compound  system  theory  cell spin magnetic moment [Bohr magnetons]  highest spin moment of any atom [Bohr magnetons]
double perovskite MgLa<sub>2</sub>ZrO<sub>6</sub>  La-site Sr (Sr<sub>La</sub>), 1 in 8  PBEsol  0.942  0.053